Simulation summary

* hafnon (hafnium orthosilicate), aluminum substituting for silicon, charge -1, D2d symmetry: PBEsol at r²SCAN's lattice interatomic distance d_Al–O from the defect Al, averaged over 4 adjacent O atoms 1.731 angstrom
* quartz (silicon dioxide) (P3_221, #154), aluminum substituting for silicon, charge -1, C2 symmetry: HSE06 at r²SCAN's lattice interatomic distance d_Al–O from the defect Al, averaged over 4 adjacent O atoms 1.730 angstrom